Computed values

Formula  Space group  Method  E_form [eV/atom]
YbGa2Al2  #139  r²SCAN  -0.43
Y2RuPd  P4/mmm  r²SCAN  -0.67
CdHfCl6  #163  r2SCAN+rVV10  -1.90
BaAg4Sn6  #187  r²SCAN  -0.07
RbHoSnBr6  #149  r2SCAN+rVV10  -1.66
(BCl3)(BI2Cl)  #6  r2SCAN+rVV10  -0.78
Na2PbPuTe4  #10  r2SCAN+rVV10  -0.99
Ca10(AsO4)6(CO3)  #1  r²SCAN  -2.50
Mg2GaBi  #123  r²SCAN  -0.08
CsBe2PuF8  #155  r²SCAN  -3.62
Y5P4Te  #71  r²SCAN  -1.83
Fe3Ni2Pt2  #12  r²SCAN  -0.19
filled skutterudite NdFe4Sb12  -  r²SCAN  -0.11
PrGdCl3  #12  r2SCAN+rVV10  -2.21
SrCa7Mn8O23  #6  r2SCAN+U  -2.54
NdRe2 Laves phase  -  r²SCAN  0.01
LaNi3As2  #12  r²SCAN  -0.71
Cs2UNpS4  #10  r2SCAN+rVV10  -1.85
CoNi14Rh  #38  r²SCAN  0.02
Cs3Ba4(CO3)3F5  #186  r²SCAN  -2.79
YOBr  #129  r2SCAN+rVV10  -3.27
TmAuIn  #189  r²SCAN  -0.86
Co6Zn2CN  #123  r²SCAN  0.03
(HPOCl3)(AsF6)  #62  r2SCAN+rVV10  -1.85